Calculated properties

1. LuSi₂NbO₈ in I-4m2, No. 119, +3% biaxial strain in the (001) plane, other dimensions held: GGA-PBEsol mean in-plane stress, positive in tension 11.52 GPa
2. Li₆MgCl₈ in Fm-3m, No. 225, -2.25% biaxial strain in the (110) plane, other dimensions held: DFT-LDA mean in-plane stress, positive in tension -2.277 GPa
3. ordered Sc₀.₅In₀.₅N in R-3m, No. 166, +2% biaxial strain in the (10-10) plane: GGA-PBEsol mean in-plane stress, positive in tension 7.242 GPa
4. Pb₃Sn₃S₅Se in Cm, No. 8, -4.5% biaxial strain in the (001) plane, other dimensions held: DFT-LDA mean in-plane stress, positive in tension -8.823 GPa